| Crystal | Space group | Functional | Reflectance at a wavelength of 450 nm [%] | Reflectance at a wavelength of 550 nm [%] | Reflectance at a wavelength of 633 nm [%] | Reflectance at a wavelength of 650 nm [%] |
|---|---|---|---|---|---|---|
| tetragonal Sr2MgPt3As4 | P-4m2, No. 115 | r2SCAN | 32 | 35 | 43 | 47 |
| tetragonal Li4Cu2GaGe | P-4m2, No. 115 | r2SCAN | 29 | 84 | 89 | 90 |
| hexagonal YPd3Al2 | P6_3/mmc, No. 194 | r2SCAN | 40 | 43 | 53 | 56 |
| ZrTi2InN | P4/mmm | r2SCAN | 53 | 55 | 50 | 48 |
| tetragonal K8BaSe6 | I-42m, No. 121 | r2SCAN+rVV10 | 11 | 9 | 21 | 26 |
| Sr3In2Sn4 | C2/m | r2SCAN | 49 | 48 | 45 | 44 |
| cubic Cu6AmO8Cl | Fm-3m, No. 225 | r2SCAN+U | 24 | 23 | 23 | 23 |
| tetragonal ZrIr4Sn6 | I-42m, No. 121 | r2SCAN | 46 | 42 | 39 | 40 |